DFT results

HSE06 hybrid DFT predicts that the monoclinic AlGa4AsSb4(010) surface (space group #8) (8.5 Å thin film) has a mean distance to the nearest neighbour of 2.567 Å, a distance between the film's outermost nuclei of 7.106 Å and a shortest distance between two atoms of 2.437 Å.
r2SCAN meta-GGA gives a (110)-oriented surface of orthorhombic chrome carbide (Cr3C2) (space group #63) (5.3 Å thin film) a mean distance to the nearest neighbour of 1.900 Å, a distance between the film's outermost nuclei of 4.029 Å and a shortest distance between two atoms of 1.868 Å.
r2SCAN meta-GGA gives the rhombohedral HgGe2S2(11-20) surface (space group #166) (5.4 Å thin film) a mean distance to the nearest neighbour of 2.481 Å, a distance between the film's outermost nuclei of 3.537 Å and a shortest distance between two atoms of 2.249 Å.
r2SCAN meta-GGA predicts that the tetragonal PtBaGe3(100) surface (space group #107) (6.8 Å thin film) has a mean distance to the nearest neighbour of 2.679 Å, a distance between the film's outermost nuclei of 4.753 Å and a shortest distance between two atoms of 2.444 Å.
r2SCAN meta-GGA gives the orthorhombic MnCuSrSe3(110) surface (space group #63) (11.2 Å thin film) a mean distance to the nearest neighbour of 2.524 Å, a distance between the film's outermost nuclei of 10.72 Å and a shortest distance between two atoms of 2.295 Å.
HSE06+D3 gives an atomically thin sheet of trigonal Sn3S5Se (space group #157) (2-layer) a mean distance to the nearest neighbour of 2.569 Å, a height between the outermost atoms of 9.237 Å and a mean spacing of the layers of 6.187 Å.
DFT (PBEsol) predicts that the cubic BiAuSr(110) surface (space group #216) (12.5 Å thin film) has a mean distance to the nearest neighbour of 2.958 Å, a distance between the film's outermost nuclei of 10.82 Å and a shortest distance between two atoms of 2.773 Å.
DFT (PBEsol) gives the trigonal ZnCuOS(11-20) surface (space group #156) (5.0 Å thin film) a mean distance to the nearest neighbour of 1.972 Å, a distance between the film's outermost nuclei of 3.946 Å and a shortest distance between two atoms of 1.852 Å.
r2SCAN meta-GGA predicts that the monoclinic CaSr6Ba2(100) surface (space group #12) (12.6 Å thin film) has a mean distance to the nearest neighbour of 4.191 Å, a distance between the film's outermost nuclei of 11.05 Å and a shortest distance between two atoms of 4.101 Å.
r2SCAN meta-GGA predicts that the monoclinic Sc3AsTe(010) surface (space group #11) (7.9 Å thin film) has a mean distance to the nearest neighbour of 2.783 Å, a distance between the film's outermost nuclei of 6.305 Å and a shortest distance between two atoms of 2.660 Å.
HSE06 hybrid DFT predicts that the cubic LaK2O6At(110) surface (space group #225) (6.1 Å thin film) has a mean distance to the nearest neighbour of 2.138 Å, a distance between the film's outermost nuclei of 5.283 Å and a shortest distance between two atoms of 1.899 Å.
HSE06 hybrid DFT predicts that the (11-20) surface of InAlBP3 (space group P3m1) (5.6 Å film) has a mean distance to the nearest neighbour of 2.168 Å, a distance between the film's outermost nuclei of 4.722 Å and a shortest distance between two atoms of 1.840 Å.
r2SCAN meta-GGA predicts that the tetragonal Cu4Pt(101) surface (space group #139) (10.8 Å thin film) has a mean distance to the nearest neighbour of 2.476 Å, a distance between the film's outermost nuclei of 9.978 Å and a shortest distance between two atoms of 2.416 Å.
DFT (PBEsol) gives the trigonal In3Au4Sb3(11-20) surface (space group #156) (9.1 Å thin film) a mean distance to the nearest neighbour of 2.749 Å, a distance between the film's outermost nuclei of 7.462 Å and a shortest distance between two atoms of 2.692 Å.
r2SCAN meta-GGA gives the cubic AlAu4(001) surface (space group #198) (3.5 Å thin film) a mean distance to the nearest neighbour of 2.582 Å, a distance between the film's outermost nuclei of 3.282 Å and a shortest distance between two atoms of 2.571 Å.
r²SCAN+D3(BJ) predicts that an atomically thin sheet of monoclinic WNbTe4 (space group #8) (number of layers: 1) has a mean distance to the nearest neighbour of 2.741 Å, a height between the outermost atoms of 3.803 Å, a lattice constant a of 3.594 Å and a lattice constant b of 6.234 Å.
DFT (PBEsol) predicts that the monoclinic Bi2AgSe3Cl(010) surface (space group #11) (6.1 Å thin film) has a mean distance to the nearest neighbour of 2.662 Å, a distance between the film's outermost nuclei of 6.324 Å and a shortest distance between two atoms of 2.599 Å.
r2SCAN meta-GGA predicts that the tetragonal BiNiO4(110) surface (space group #109) (9.5 Å thin film) has a mean distance to the nearest neighbour of 1.911 Å, a distance between the film's outermost nuclei of 9.035 Å and a shortest distance between two atoms of 1.821 Å.
r2SCAN meta-GGA gives the hexagonal Ga3IrMg3Ge2(10-10) surface (space group #189) (11.8 Å thin film) a mean distance to the nearest neighbour of 2.602 Å, a distance between the film's outermost nuclei of 10.22 Å and a shortest distance between two atoms of 2.525 Å.
DFT (PBEsol) gives the cubic Mn2NbHf(110) surface (space group #225) (6.5 Å thin film) a mean distance to the nearest neighbour of 2.607 Å, a distance between the film's outermost nuclei of 4.635 Å and a shortest distance between two atoms of 2.549 Å.
r2SCAN meta-GGA predicts that the tetragonal Nb5SiAs2(100) surface (space group #140) (10.0 Å thin film) has a mean distance to the nearest neighbour of 2.598 Å, a distance between the film's outermost nuclei of 9.081 Å and a shortest distance between two atoms of 2.545 Å.
DFT (PBEsol) predicts that a (311)-oriented surface of awaruite (FeNi3) (6.3 Å thin film) has a mean distance to the nearest neighbour of 2.375 Å, a distance between the film's outermost nuclei of 5.003 Å and a shortest distance between two atoms of 2.362 Å.
DFT (PBEsol) gives a (100) slab of IrLaMgGe2 (~12 Å thick, outermost La replaced by Y) a mean distance to the nearest neighbour of 2.616 Å, a height between the outermost atoms of 10.90 Å and a distance from a replaced site to the nearest atom of the rest of the film of 3.002 Å.
r2SCAN meta-GGA predicts that the rhombohedral Ni3PdCo(11-20) surface (space group #160) (3.8 Å thin film) has a mean distance to the nearest neighbour of 2.365 Å, a distance between the film's outermost nuclei of 2.808 Å and a shortest distance between two atoms of 2.172 Å.